Calculated properties

1. Si(OH)3-SiH3 + H2O (aqueous Si–Si cleavage assisted by H2NCH2CH2NH2, Si cluster model), 1 M etchant, 3 more waters treated explicitly, associative channel, distinct from the lowest-lying path found: ωB97M-V/SMD//B3LYP-D4 (remark: this method missed its lab check) activation free energy at 25 °C (largest rise from the reactants or any earlier minimum) 51.3 kJ mol⁻¹
2. H⁻ formation from gaseous MoO2H2 by electron-induced ion-pair dissociation, leaving a rearranged MoO2H⁺ fragment: CCSD(T)//ωB97X-D3(BJ) (remark: not checked against measurements; some of this molecule's thresholds have a large triples correction) Eth (thermochemical, 0 K) 10.49 eV
3. Cl on O's site in amorphous In-Ga-Zn oxide (In:Ga:Zn = 4:2:3), Fermi level at the conduction band minimum, against ½Cl2 and ½O2: DD-PBE0 (remark: a learned potential made the glass; not checked against measurements) standard deviation of the site-dependent formation energy for the charge state q = +1 0.62 eV
4. phenol adsorbed on bare Cu(111), molecular adsorbate, areal density 1.14 nm⁻²: r2SCAN+rVV10 net QTAIM charge of the adsorbate 0.01 e, change in work function on adsorption (ΔΦ) -0.91 eV
5. gaseous TiBr4, name: titanium tetrabromide: CCSD(T)//ωB97X-D3(BJ) (remark: not checked against measurements; a large triples correction) electron affinity (vertical) 2.33 eV, EA (adiabatic) 2.80 eV, vertical detachment energy (VDE) of the anion 3.09 eV
6. e + Ga(AsH3) → AsH3+ + Ga- + e (ion-pair production, gas phase): B2GP-PLYP-D3(BJ)//ωB97X-D3(BJ) (remark: not checked against measurements; an atom's spin-orbit lowering may be too small) Eth (thermochemical, 0 K) 9.69 eV
7. rutile TiO2 (space group P42/mnm), interstitial H next to interstitial H, charge 0, spin 1, about C1 symmetry, nucleus: O with 3 Ti at 1.89 to 2.04 Å and 1 H at 2.02 Å, 5.73 Å from the atom with the most spin: hybrid DFT (HSE06) ¹⁷O A-tensor eigenvalue of smallest magnitude 0.16 MHz, principal component of A(¹⁷O) with the second-largest magnitude 3.76 MHz, largest-magnitude principal value of the ¹⁷O hyperfine tensor 4.87 MHz, core correction A1c to the ¹⁷O Fermi-contact hyperfine coupling -0.60 MHz
8. the reaction CH3CH2CH2C* → CH3CH2CHC* + H* on Al-terminated γ-TiAl(110): rev-vdW-DF2 (remark: this method missed its lab check) activation energy from the adsorbed reactant 0.87 eV
9. sapphire (aluminum oxide), point defect Se(O), total magnetic moment 0 μB for q = +4 and 1 μB for q = +3: DFT (r2SCAN) (remark: it has rearranged away from the named sites; one charge is never the lowest (negative U); an unsure charge correction; such barriers missed their lab check, and real ones can be far lower) electron capture barrier from Marcus theory (initial charge state +4) 1.03 eV, hole capture barrier Eb (classical, CCD, initial charge state q = +3) 0.02 eV, hole capture barrier from Marcus theory (initial charge state +3) 0.01 eV
10. non-crystalline In-Ga oxide of metal composition In:Ga = 1:2, O atom (neighbours Ga at 1.88 Å (which has 5 O), Ga at 1.91 Å (5 O), In at 2.02 Å (5 O); 2.51 Å from the defect) at an O vacancy holding one H (charge -1; as H on metal; the missing O was bonded to 2 In and 2 Ga; nearest metals Ga at 1.9 Å, Ga at 2.4 Å, In at 2.5 Å, In at 2.6 Å and In at 2.7 Å): HSE06 ΔSCF on r2SCAN geometries (remark: not checked against measurements; a learned potential made the glass; metals trap two of the electrons, and in HSE06 such forms are almost never as stable as charge +1; without the cell's charged background, about 0.2 eV higher per unit of positive charge) O 1s core-level binding energy shift relative to the O average in the defect-free film -0.25 eV
11. the gas-phase dissociative electron attachment e⁻ + TiF4(NH3) → TiF4⁻ + NH3: r2SCAN-D4//ωB97X-D3(BJ) (remark: not checked against measurements) Eth (thermochemical, 0 K) -0.39 eV
12. an O vacancy near the interface of HfO2/SiO2 on Si(001), 1.1 Å into the amorphous HfO2 from interface 2, the first interface of SiO2 with HfO2, total charge 0, reaction: the O vacancy + H2 → 2 H on its cations: DFT (r2SCAN) (remark: one path at one site in one model; the start was held apart, and is no minimum; the H2 is bound to the site; not checked against measurements) reaction energy -2.48 eV
13. glassy InGaZnO4, Ga atom (neighbours O at 1.79, 1.85 and 1.90 Å; nearest metal Ga at 3.00 Å; 1.89 Å from the defect) with the most spin in its sphere at an O vacancy (charge +1; the missing O was bonded to 1 In, 1 Ga and 2 Zn; nearest metals Ga at 1.9 Å, Zn at 2.2 Å, Zn at 2.3 Å, In at 2.4 Å and Zn at 3.3 Å): DFT (r2SCAN) (remark: a learned potential made the glass; it may ionize in a larger cell; this form is never the stable one in HSE06) Ns↑ − Ns↓ in the atom's PAW sphere 0.082 electrons, atomic p spin population (PAW sphere) 0.097 electrons, d spin density integrated over the atom's PAW sphere 0.008 electrons
14. N2H4* dissociation to 2 NH2* on Mo(110) pre-covered with 8.9 Cl atoms/nm², simulation cell of 1.12 nm² in the surface plane: harmonic transition-state theory on RPBE//rev-vdW-DF2 (remark: the layer rearranges into a higher form than its reference, and a lower one may exist; any barrier to entering the layer is left out) log10 of the reactive uptake coefficient at 300 °C, excluding site blocking by the layer -18.4
15. gaseous Rh(NH2), name: amidorhodium: ωB97M-V//ωB97X-D3(BJ) (remark: spin-contaminated) energy change of the anion on relaxation from the neutral geometry -0.14 eV
16. bare Ru(0001) versus methylated amorphous SiO2 (a model of SiOCH), with 2.8 Si-CH3 and 1.4 OH per nm², initial uptake of tricarbonyl(trimethylenemethane)ruthenium after the inhibitor benzenethiol (100 Pa; a full layer wherever it stays), precursor supplied at 10 Pa: transition-state theory on optB88-vdW//r2SCAN+rVV10 (no better than guessing on published processes) (remark: r2SCAN+rVV10 missed its lab check on sticking probabilities; first steps on ideal surfaces, not a film's selectivity; one patch of a glass that a learned potential made; the limits are for a further step that takes 1 s or no time; the slab may have a lower form; this approach missed its lab check on selectivity; uptake on Ru(0001) is rough; uptake on SiOCH may be too low) lower bound on log10 of the ratio of uptake rates, Ru(0001) to SiOCH, at 250 °C -0.1, lower bound on log10 of the ratio of uptake rates, Ru(0001) to SiOCH, at 350 °C -0.3, upper limit of the common logarithm of the uptake rate on Ru(0001) divided by that on SiOCH, 250 °C 1.5, upper limit of the common logarithm of the uptake rate on Ru(0001) divided by that on SiOCH, 350 °C 3.3
17. amorphous 2:2:1 indium-gallium-zinc oxide, O atom (bonded to 1 In, 1 Ga and 2 Zn at 1.88 to 2.24 Å), quenched sample no. 5, free of defects: DFT (r2SCAN) (remark: such values missed their lab check; a learned potential made the glass) oxygen-17 quadrupolar coupling C_Q 4.12 MHz, quadrupole asymmetry parameter η 0.54
18. hexagonal wurtzite GaN having Be on 6.25% of its cation sites and compensating vacancies on 2.08% of its N sites, σ = 0, single SQS configuration, Ga45Be3N47: DFT (r2SCAN) (remark: not checked against measurements) low-frequency dielectric constant for E ⊥ c, clamped cell 9.63, ε∥(0) for E ∥ c at fixed strain 10.58
19. gas-phase reaction Ge(iPr)4 → GeH(iPr)3 + propene: PBE0-D3(BJ) (remark: not checked against measurements) HTS − H_reactants at 298 K, single step 368.6 kJ mol⁻¹, one-step activation entropy at 298 K and 1 bar 14 J/(mol K)
20. non-crystalline In-Zn oxide of metal composition In:Zn = 1:1, Zn atom (bonded to 4 O; 3.46 Å from the defect) at an O vacancy holding one H (charge +1; as H on metal; the missing O was bonded to 2 In and 1 Zn; nearest metals Zn at 1.9 Å, In at 1.9 Å, In at 2.1 Å, Zn at 3.4 Å and Zn at 3.5 Å): LAK on r2SCAN geometries (remark: such values missed their lab check; a learned potential made the glass) ⁶⁷Zn NQCC (C_Q) 24.2 MHz
21. gas-phase dissociation AlH(OMe)2⁺ → AlH(OMe)⁺ + OCH3: ωB97M-V//ωB97X-D3(BJ) (remark: not checked against measurements) 0 K dissociation energy 1.93 eV
22. zincblende silicon carbide, point defect Ba(Si), atoms exchanged with reservoirs of the pure elements: rev-vdW-DF2 with HSE06 band edges (remark: not converged with the cell's size; not checked against measurements) E_form (EF at midgap) 9.32 eV, equilibrium charge state for a mid-gap Fermi level 1 e
23. bare TiN(100), bis(ethylcyclopentadienyl)ruthenium adsorbed on a full inhibitor layer of N,N-dimethylaniline (bound by PhNMe2 → C8H10N* + ½ H2; 2.2 per nm²), 1.78 nm² cell: r2SCAN+rVV10 (remark: its electronic state is in doubt) shortest intermolecular H···H contact (molecule to inhibitor) 2.08 Å, Ru height of the precursor above the pristine layer's top heavy atom 2.7 Å, net charge of the adsorbed molecule by Bader charge analysis -0.02 e
24. CH3CCCCH3(ads) on CoSi2(110) with Co/Si termination: rev-vdW-DF2 net atoms-in-molecules (AIM) charge of the adsorbate -1.77 e, ΔWF on adsorption, 1.21 nm² per adsorbate -0.59 eV, wavenumber of the stiffest harmonic adsorbate mode 3007 cm^-1
25. the reaction Rh(acac)3* → Rh(CH3C(O)CHC(CH2)O)(acac)2* + H* on Rh(111) precovered with 5.1 H per nm², 1.57 nm² cell, acac: acetylacetonate: optB88-vdW//rev-vdW-DF2 (remark: the same calculation in rev-vdW-DF2 missed its lab check on clean surfaces' barriers) activation energy from the adsorbed reactant 0.55 eV, ΔEa,app (covered − clean), with gas-phase reference states 0.14 eV
26. amorphous SiO2 with 4.1 OH per nm², trichloro(cyclopentadienyl)hafnium adsorbed on a full inhibitor layer of (dimethylamino)trimethylsilane (bound by SiMe3(NMe2) + H* → SiC3H9* + C2H7N; 2.8 per nm²), less one molecule per cell,, 1.45 nm² cell, gas at 10 Pa: transition-state theory on r2SCAN+rVV10 (remark: not checked against measurements; one patch of a glass that a learned potential made; the slab has a lower form; with estimated vibrations) log10(θ) at adsorption-desorption equilibrium for the intact molecule, 250 °C, reactions ignored -7.6
27. β-Si3N4(0001) with 6.0 NH2 and 6.0 NH per nm², band of the symmetric N-H stretch of weakly hydrogen-bonded NH2 bonded to Si (2 modes per cell) at the reacting site before the step N-H* + SiH3(NiPr2) → N-SiH3* + HNiPr2, 1.5 nm² cell: r2SCAN+rVV10 (remark: such values missed their lab check in r2SCAN+rVV10; rough for a hydrogen-bonded group) Morse-estimated fundamental ν01 3340 cm^-1
28. gas-phase dissociative electron attachment e⁻ + BMeBr → BBr + CH3⁻: PBE0-D3(BJ)//ωB97X-D3(BJ) (remark: not checked against measurements) Eth (thermochemical, 0 K) 3.19 eV
29. B4 zinc(II) oxide, point defect N(i), charge 0, Cs symmetry, local vibrational mode: the highest of 3, mainly a stretch of O-N: RPBE at r2SCAN's lattice (remark: its lab check passed, but had no case like this) harmonic vibrational wavenumber 1095 cm^-1
30. gas-phase reaction ZnMe(NEt2) → ZnMe(NHEt) + C2H4: PBE0-D3(BJ) (remark: not checked against measurements) HTS − H_reactants at 298 K, single step 258.3 kJ mol⁻¹, one-step activation entropy at 298 K and 1 bar 8 J/(mol K)
31. an isolated pair of neutral Rb and Sn atoms, lowest electronic state found, spin-unrestricted: scalar-relativistic r2SCAN twice the total spin projection (2S_z) at 0.7 Å 3, twice the total spin projection (2S_z) at 0.8 Å 1, twice the total spin projection (2S_z) at 0.9 Å 1, twice the total spin projection (2S_z) at 1 Å 1, twice the total spin projection (2S_z) at 1.1 Å 1, twice the total spin projection (2S_z) at 1.2 Å 1
32. gas-phase dissociative attachment (e + GaH2(NH2) → NH2⁻ + GaH2): B2GP-PLYP-D3(BJ)//ωB97X-D3(BJ) (remark: not checked against measurements) Eth (thermochemical, 0 K) 3.35 eV